Computed values

Calculations on a B substitutional on Al next to a Ca substitutional on Al in AlN (aluminum nitride) (charge 0, spin 1/2, about Cs symmetry, nucleus: N with 1 B at 1.44 Å, 2 Al at 1.89 Å and 1 Ca at 2.25 Å, 3.36 Å from the atom with the most spin) with DFT-HSE06 yield a ¹⁴N HFC principal value A_ii (lowest in magnitude) of -0.04 MHz, a principal component of A(¹⁴N) with the second-largest magnitude of -0.11 MHz, a largest-magnitude principal component of the nitrogen-14 hyperfine interaction of 3.96 MHz and a core-polarization correction to the ¹⁴N Fermi-contact hyperfine coupling of -1.26 MHz.